First-principles data

According to LDA, InGaAlPTe3 in No. 8 has an energy of formation of -0.34 eV per atom.
At the PET-OMat-S (machine-learned potential) level, TaNb2MoP4 in No. 25 shows a bulk modulus of 192 GPa.
According to HSE06, ScPtPd2 in No. 123 has a bulk modulus of 171 GPa.
According to PBEsol, Sc2SiAl in No. 51 (on the lattice of Sc2GaAl) has a density of states within about 0.2 eV of the Fermi level of 0.825 states/eV per atom.
At the HSE06 level, Ca2AgPt3 in No. 166 shows a density of states within about 0.2 eV of the Fermi level of 0.423 states/eV per atom, a shear modulus (Hill average) of 47.81 GPa, a Young's modulus (Hill average) of 126.1 GPa, an elastic constant C11 of 200.0 GPa, an elastic constant C12 of 83.55 GPa and an elastic constant C13 of 75.30 GPa.
According to PBEsol, Li3VSe4 in P-43m has a bulk modulus of 10 GPa.
According to rVV10, HfZrSe3Te in No. 156 has a lowest optical phonon at the zone centre (negative if imaginary) of 23.04 cm⁻¹.
At the PBEsol+D3(BJ) level, Cu2TeI3Br3 in No. 1 (remark: doubtful: this method may have relaxed the cell to another structure than the given one) shows a volume of 28.2 Å³ per atom.